DFT results

Fe$_{2}$LaGe$_{2}$(001) surface (I4/mmm) by RPBE => RPBE ΔE$_{ads}$(*C) 2.96 eV, RPBE ΔE$_{ads}$(*O) -0.74 eV, DFT-RPBE ΔΔE_ads(C − O) 3.70 eV
Sn$_{4}$IrCs (I4/mcm) by GGA-PBE => net magnetization 0.00 Bohr magnetons per atom